Simulation summary

Calculations on a (102)-oriented tetragonal Ag2CuAsSe4 surface (I-4) with r2SCAN meta-GGA yield an E_surf of 0.31 J m⁻².